Simulation summary

At the hybrid DFT (HSE06) level, Ta$_4$WCr (110) (P4/mmm) (6.7 Å thin film) (remark: doubtful: it includes the strain energy of another functional's geometry) shows a surface energy of 2.96 J/m². According to hybrid DFT (HSE06), the (100) surface of Mn2ZrWO8 (Cmmm) (9.7 Å film) (remark: not the ground state) has a largest spin moment on one atom of 4.278 μB. According to DFT (r2SCAN), a neutral germanium antisite on the silicon site (site 1 of 3) in GeSi$_3$C (R$\bar{3}$m) (40-atom host supercell) has a density of states within about 0.4 eV of the Fermi level of 0.054 states/eV per atom. At the DFT (r2SCAN) level, thallium at the indium position (next to 1 P and 3 S) in In$_5$P$_3$S$_3$ (Pm) (sublattice concentration 1/15) shows a substitution energy of 1.31 eV. At the DFT (r2SCAN) level, Au$_3$AgIn$_5$ (100) (I$\bar{4}$m2) (9.2 Å thin film) shows a theoretical band gap of 0.00 eV. According to PBEsol+DMFT, a neutral C interstitial in Cr3N2 (R-3c) (40-atom cell) has a largest lasting moment of a d shell in the paramagnet of 0.412 μB and a largest instantaneous moment of a d shell of 2.003 μB. According to hybrid DFT (HSE06), a neutral scandium vacancy (site 2 of 3) in Sc$_5$Sb$_4$Bi (Immm) (30-atom host supercell) has a density of states within about 0.4 eV of the Fermi level of 0.239 states/eV per atom. According to r2SCAN+rVV10, Zr$_2$CoNiSb$_2$ (110) (I$\bar{4}$2d) (6.4 Å thin film) has a surface energy of 1.67 J/m².